[PBEsol+SOC] MnNaAsO4 (space group I-4), moments aligned ↑↑↓: highest spin moment of any atom = 4.320 μB, magnitude of the largest atomic orbital magnetic moment = 0.001 μB, E − E(FM start) = -6.327 meV per Mn atom
[optB86b-vdW+U+SOC] matlockite-type GdOCl, uniaxially strained by +3% along [001]: highest spin moment of any atom = 6.803 μB, magnitude of the largest atomic orbital magnetic moment = 0.009 μB
[DFT-PBEsol] TiMo3S2Se4Te2 (space group P3m1) (remark: doubtful: the smearing may have much effect on the result): highest spin moment of any atom = 0.000 μB
[DFT-r2SCAN] FeRuBa2O6 (space group Fm-3m): highest spin moment of any atom = 4.036 μB